Calculated properties

Compound  Space group  Method  Result
La₂Pd₂GeSb  P-6m2, No. 187  DFT-r2SCAN  magnitude of the Ge quadrupole coupling constant 17.6 MHz; highest ν_NQR(Ge) 2.94 MHz; antimony electric field gradient (Vzz) -10.3 ×10²¹ V/m²; (Vxx − Vyy)/Vzz at the Sb site 0.00; magnitude of the Sb quadrupole coupling constant 135 MHz; highest ν_NQR(Sb) 40.6 MHz
Zr₅ZnIn₃  P6₃/mcm, No. 193  DFT-r2SCAN  magnitude of the In quadrupole coupling constant 146 MHz; highest ν_NQR(In) 24.2 MHz